Calculated properties

With DFT (r2SCAN), we obtain for an O atom (bonded to 3 In; 2.64 Å from the defect) at an O vacancy (charge +2; the missing O was bonded to 2 In and 2 Zn; nearest metals In at 2.1 Å, Zn at 2.4 Å, In at 2.5 Å, Zn at 2.7 Å and Zn at 2.9 Å) in a-InGaZnO (In:Ga:Zn = 5:1:3) (remark: such values missed their lab check; a learned potential made the glass; includes a lasting rearrangement of the glass) a quadrupole coupling C_Q of ¹⁷O of 4.59 MHz and a field-gradient asymmetry η of 0.19.
Calculations on 2H-WSe2 (P63/mmc) with Sb on 2.08% of the Se sites (6.7×10²⁰ cm⁻³) (bulk layered crystal, periodic array of neutral dopants, at the undoped r2SCAN+rVV10 lattice, no spin-orbit coupling) with TASK on r2SCAN+rVV10 geometries (remark: not checked against measurements) yield an energy of the conduction valley at 0.25 of the way from K to H relative to the band edge (undoped host) of 0.096 eV, a change on doping in the energy of the conduction valley at 0.25 of the way from K to H relative to the band edge of 0.026 eV, a depth of the valence valley at K below the valence band edge (undoped host) of 0.222 eV and a change on doping in the depth of the valence valley at K below the valence band edge of -0.097 eV.
Calculations on the etch step CCl4(g) → CCl3 (near the surface, with no covalent bond to it) + Cl (on 2 Zr), where the CCl3 is held as a cation (CCl4 breaking its C-Cl bond) on ZrO2(001) (monoclinic phase, bare surface) (1.07 nm² slab cell) with RPBE//r2SCAN+rVV10 (remark: not checked against measurements; the saddle may be that of another motion; the surface is metastable, as it has a lower form) yield an activation barrier (from the adsorbed state) of 0.84 eV, a transition-state energy (relative to the separated reactants) of 1.21 eV, a reverse barrier of 0.08 eV and an overall barrier (largest rise from any state to a later one) of 1.21 eV.
Calculations on the vapor-phase oxidative addition (OA) step Mo(CH2CHCHCH2)2 + CH3CH2I → Mo(CH2CHCHCH2)2(C2H5)I with transition-state theory with Eckart tunneling on PW6B95-D3(BJ)//ωB97X-D3(BJ) (remark: the same calculation in ωB97M-V missed its lab check on rates; needs a change of spin, so may be far slower; may be far slower at low pressure; backside and radical paths weren't searched) yield a log10 of the rate constant in cm³ molecule⁻¹ s⁻¹ (100 °C, singlet path, high-pressure limit) of -16.2, a log10 of the rate constant in cm³ molecule⁻¹ s⁻¹ (200 °C, singlet path, high-pressure limit) of -16.3, a log10 of the rate constant in cm³ molecule⁻¹ s⁻¹ (300 °C, singlet path, high-pressure limit) of -16.3 and a log10 of the rate constant in cm³ molecule⁻¹ s⁻¹ (400 °C, singlet path, high-pressure limit) of -16.3.
Calculations on indium-doped diamond (Fd-3m, 3.12% of C sites substituted, 5.5×10²¹ cm⁻³) (periodic charge-neutral doping, pristine r2SCAN lattice constants, SOC not included) with DFT (r2SCAN) (remark: not checked against measurements; its carriers are neither clearly free nor bound; the valence band edge is ill-defined) yield a calculated mean energy of the lowest impurity band in the gap (above the valence band edge) of 0.25 eV, a calculated bottom of the lowest impurity band in the gap (above the valence band edge) of -0.01 eV, a calculated top of the lowest impurity band in the gap (above the valence band edge) of 1.48 eV, a filling of the lowest impurity band in the gap of 97 %, a share on In of the lowest impurity band in the gap of 29 % and a share on In's neighbors of the lowest impurity band in the gap of 38 %.
Calculations on Ge-doped 2H-WSe2 (P63/mmc) with 2.08% of Se sites substituted (6.7×10²⁰ cm⁻³) (bulk layered host at its undoped r2SCAN+rVV10 lattice constants, regularly spaced neutral dopants, without spin-orbit effects) with r2SCAN on r2SCAN+rVV10 geometries (remark: not checked against measurements; the valence band edge is ill-defined) yield a calculated mean energy of the Ge p level in the gap (above the valence band edge) of 0.42 eV, a calculated bottom of the Ge p level in the gap (above the valence band edge) of 0.36 eV, a calculated top of the Ge p level in the gap (above the valence band edge) of 0.55 eV, a filling of the Ge p level in the gap of 0.0 % and a share on Ge of the Ge p level in the gap of 31 %.
With r2SCAN+rVV10, we obtain for a shorted capacitor of wurtzite Al0.67Sc0.33N (0001) between Ti-ended TiN(111) electrodes (8 cation planes thick, ordered alloy with zigzag chains of the rarer cation, rock-salt TiN strained to fit the film, single domain, with Y in place of all the outermost cations at its top interface, polarized away from the top interface, at the interface that the polarization points away from) (remark: not checked against measurements; the electrode is strained by up to 5.6%; the film reconstructed here) an areal density of contacts from the film's N to the electrode's Ti of 25.3 per nm², a shortest length of contacts from the film's N to the electrode's Ti of 1.89 Å, a mean length of contacts from the film's N to the electrode's Ti of 2.11 Å, an areal density of contacts from the film's Y to the electrode's Ti of 43.4 per nm², a shortest length of contacts from the film's Y to the electrode's Ti of 2.99 Å and a mean length of contacts from the film's Y to the electrode's Ti of 3.51 Å.
With DFT (r2SCAN), we obtain for an In atom (bonded to 6 O at 2.15 to 2.21 Å) in amorphous In-Ga oxide (In:Ga = 3:1) (defect-free, quenched sample 8) (remark: such values missed their lab check, which had only other elements; a learned potential made the glass; the sign means little, as η is near 1) a quadrupole coupling C_Q of ¹¹⁵In of -104 MHz and a field-gradient asymmetry η of 0.99.
With DFT (r2SCAN), we obtain for the complex formed by a lithium interstitial defect and silicon-site magnesium in α-quartz O2Si (charge -1, atom: O with 1 Si at 1.57 Å, 1 Li at 1.86 Å and 1 Mg at 1.95 Å, 1.9 Å from the defect) a Bader charge of O (ground state) of -1.60 e and a change in the Bader charge of O (from the perfect crystal) of 0.02 e.
With DFT (LDA), we obtain for tetragonal (P42/nmc) ZrO2 with Sr on 3.12% of the cation sites and Nb on 6.25% of the cation sites (stress-free, one quasi-random Zr29Nb2SrO64 cell) (remark: not checked against measurements) a mean optical permittivity of 5.61.
Calculations on the complex formed by magnesium-site scandium and magnesium-site boron in MgO in Fm-3m, no. 225 (charge +2, atom: Sc with 6 O at 2.05 to 2.17 Å, part of the defect) with PBEsol ΔSCF on r2SCAN geometries (remark: such values missed their lab check, which had only other elements) yield a core-level Sc 2p binding-energy shift (relative to Sc on Mg's site at charge +1) of 0.06 eV.
With DFT (r2SCAN), we obtain for an O vacancy with added H near the interface of monoclinic HfO2(001) on amorphous SiO2 (depth in a-SiO2 = 2.0 Å, relative to interface 1) (remark: one site in one model; this method missed its lab check) a Si-H bond length (charge state +1) of 1.462 Å, a harmonic Si-H stretch wavenumber (charge state +1) of 2312 cm-1, an anharmonic Si-H stretch wavenumber (charge state +1) of 2241 cm-1, a harmonic Si-D stretch wavenumber (charge state +1) of 1663 cm-1 and an anharmonic Si-D stretch wavenumber (charge state +1) of 1627 cm-1.
Calculations on the reaction Cu(acac)2(g) + SiH(CH3)3(g) → Cu(s) + Si(CH3)3(OC(CH3)(CHC(CH3)(O)))(g) + Hacac(g) (Hacac: acetylacetone (enol), acac: acetylacetonate) with optB88-vdW//rev-vdW-DF2 (remark: this method missed its lab check, putting depositions too far uphill) yield an electronic reaction energy of -1.44 eV, a reaction free energy with each gas at 1 bar (200 °C) of -1.48 eV, a reaction free energy with each gas at 1 bar (300 °C) of -1.50 eV and a reaction free energy with each gas at 1 bar (400 °C) of -1.53 eV.
Calculations on intragranular diffusion of Co in bulk Rh with DFT (r2SCAN) (remark: this method missed its lab check) yield an energy of the substitutional Co above the most stable state of Co there of 0.00 eV and an energy of the pair of substitutional Co and a vacancy on Rh sites above the most stable state of Co there of 1.79 eV.
With r2SCAN+rVV10 on rev-vdW-DF2 geometries, we obtain for an ordered monolayer of the phosphonic acid C8H19O3P (R-PO(OH)2 → RPO3* + H2, R = octyl) on bare Ir(111) substrate (grafting density 5.24 molecules/nm², 1 per simulation cell) (remark: not checked against measurements; a thicker slab probably binds a little more strongly) a reaction energy per molecule (from the uncoated surface and the gas, negative if favourable) of -1.74 eV.
With HSE06 on r2SCAN geometries, we obtain for a Ga atom (bonded to 5 O at 1.87 to 1.99 Å) in amorphous Ga2O3 (defect-free, quenched sample 8) (remark: such values missed their lab check; a learned potential made the glass; the sign means little, as η is near 1) a quadrupole coupling C_Q of ⁷¹Ga of 22.3 MHz.